{"compound": "Al1 Co2 Si2", "space_group": "P-3m1", "method": "HSE06", "density of states within about 0.2 eV of the Fermi level [states/eV per atom]": 0.219, "shear modulus (Hill average) [GPa]": 111.2, "Young's modulus (Hill average) [GPa]": 282.3, "elastic constant C11 [GPa]": 349.9, "elastic constant C12 [GPa]": 104.7, "elastic constant C13 [GPa]": 123.7}
{"compound": "H-type La₂Si₂O₇", "system": "[010] axis strained uniaxially by +0.75%", "method": "DD-RSH-CAM", "calculated band gap [eV]": 8.58}
{"compound": "As1 Au1 Ca1", "space_group": "P-6m2", "method": "r²SCAN+D3(BJ)", "density of states within about 0.2 eV of the Fermi level [states/eV per atom]": 0.232, "mean Fermi velocity [10⁵ m/s]": 4.460}
{"compound": "C1 Co1 Ga1 Mo1", "space_group": "P-6m2", "method": "r2SCAN", "calculated band gap [eV]": 0.00}
{"compound": "Sn3Bi4", "space_group": "P-43m", "system": "at 2 GPa", "method": "r2SCAN", "volume [Å³ per atom]": 35.9}
{"compound": "SnCd3Se4", "space_group": "I4/mmm", "system": "-1% biaxial strain in the (001) plane", "method": "SOGGA11", "calculated band gap [eV]": 0.00}
{"compound": "Fe1 P1 Ta1", "space_group": "Pnma", "method": "BEEF-vdW", "density of states within about 0.4 eV of the Fermi level [states/eV per atom]": 0.428}
{"compound": "Ba2 In1 P1 Sb1", "space_group": "P2₁/m", "method": "PET-OMat-S (machine-learned potential)", "remark": "without LO-TO splitting", "highest zone-center phonon [cm⁻¹]": 293}
{"compound": "Mg1 O6 P2", "space_group": "P-31m", "system": "constrained to the MgAs₂O₆ lattice", "method": "PBEsol", "bulk modulus [GPa]": 85}
{"compound": "Fe2 Pt4 S3 Se1", "space_group": "Cm", "method": "r2SCAN", "mean distance from the Pt site to its 10 nearest neighbours [Å]": 2.799}
{"compound": "Cd2Hg2ZnSe3S2", "space_group": "Cm", "system": "+2% biaxial strain in the (100) plane", "method": "r2SCAN", "volume [Å³ per atom]": 26.9}
{"compound": "Bi1 Ga1 Ni2 O6", "space_group": "R3", "system": "-3.6% equibiaxial strain in (11-20), other strain components zero", "method": "HSE06", "mean distance to the nearest neighbour [Å]": 1.901, "shortest distance from Ni to its first shell of neighbours [Å]": 1.805, "longest distance from Ni to its first shell of neighbours [Å]": 2.094}
{"compound": "Ag2CrSe2F", "space_group": "Pmmn", "system": "spins ferromagnetic", "method": "PBEsol", "formation energy [eV per atom]": -0.49}
{"compound": "Al4 Cd1 Sb4 Se1", "space_group": "R3m", "system": "[11-20] axis strained uniaxially by +2.4%", "method": "HSE06", "volume [Å³ per atom]": 29.6}
{"compound": "C2 Ga1 Mo3", "space_group": "P6₃/mmc", "method": "r2SCAN", "formation energy [eV per atom]": -0.06}
{"compound": "Pt1 S2 Sc6", "space_group": "P-62m", "method": "SCAN+rVV10", "remark": "doubtful: it includes the strain energy of another functional's geometry", "formation energy [eV per atom]": -1.20}